Calculated properties

hybrid DFT (HSE06) predicts that Cd5 Hg1 S4 Te2 in R3 has a calculated band gap E_g of 1.06 eV.

HSE06+D3 gives InGaSSe in P63mc (+2.25% shear strain between [1-100] and [0001]) a calculated band gap E_g of 1.65 eV.

HISS predicts that IrPtAl2 in Cmme has a calculated band gap E_g of 0.00 eV.

revTPSS predicts that Al4 Cd1 P4 Te1 in R3m has a calculated band gap E_g of 0.21 eV.

DFT (LDA) predicts that ordered Mg0.4Zn0.6O in Cm has a calculated band gap E_g of 1.54 eV. Measurements on Mg0.4Zn0.6O (alloy, wurtzite, P63mc) find an optical gap of 4.35 eV (film, 298 K, direct-gap plot, excitonic edge, barrier layer, optical transmittance).

TASK predicts that Al3 As2 Ga1 P1 Sb1 in Pm (-1% biaxial strain in the (001) plane) has a calculated band gap E_g of 1.02 eV.

hybrid DFT (HSE06) gives α-Ga4GeO8 in C2/m a calculated band gap E_g of 4.25 eV.

DFT (r2SCAN) predicts that Cd1 Cu4 O6 Sr1 in Pmm2 (+3.6% biaxial strain in the (001) plane, other dimensions held) has a calculated band gap E_g of 0.00 eV.